DFT results

* adsorbed CH<sub>2</sub>CN on Si-terminated NiSi<sub>2</sub>(111): optB88-vdW//rev-vdW-DF2 (remark: the same calculation in rev-vdW-DF2 missed its lab check) formation energy referenced to gas-phase CH<sub>4</sub>, NH<sub>3</sub> and H<sub>2</sub> 2.85 eV
* phi-AgIn2 (I4/mcm): GGA-PBEsol (remark: not checked against measurements) ħ²ω_p² (Drude, E ∥ a) 68.3 eV², squared Drude plasma frequency (ħω_p)² along c 63.4 eV²